Calculated properties

Formula; Case; Functional; Remark; Result
unmodified niobium (110); ordered monolayer of the carboxylic acid C19H38O2 (R-COOH → RCOO* + ½ H2, R = octadecyl), 4.34 molecules per nm², 1 per cell; optB88-vdW on rev-vdW-DF2 geometries; "not checked against measurements; a carboxylate has bent over, and binds through its carbon too"; per-molecule reaction energy ΔE_r (from the uncoated surface and gaseous reactant, ΔE_r < 0 favorable) -5.21 eV
bare (10-10) surface of GaN; ordered monolayer of the carboxylic acid C9H18O2 (R-COOH → RCOO* + H*, R = octyl, H* on a surface anion), 4.06 molecules per nm², 2 per cell; BEEF-vdW on rev-vdW-DF2 geometries; not checked against measurements; per-molecule reaction energy ΔE_r (from the uncoated surface and gaseous reactant, ΔE_r < 0 favorable) -3.39 eV
bare rutile TiO2(110); ordered monolayer of the amine C10H6F17N (R-NH2 → RNH2*, R = 1H,1H,2H,2H-perfluorodecyl), 3.49 molecules per nm², 2 per cell; r2SCAN+rVV10 on rev-vdW-DF2 geometries; "not checked against measurements; sensitive to the slab's thickness"; per-molecule reaction energy ΔE_r (from the uncoated surface and gaseous reactant, ΔE_r < 0 favorable) -2.10 eV
unmodified silver (111); ordered monolayer of the alkyne C10H18 (R-C≡CH → RCC* + ½ H2, R = octyl), 3.97 molecules per nm², 2 per cell; r2SCAN+rVV10 on rev-vdW-DF2 geometries; not checked against measurements; "per-molecule reaction energy ΔE_r (from the uncoated surface and gaseous reactant, ΔE_r < 0 favorable) -0.82 eV; Φ_bare 4.55 eV"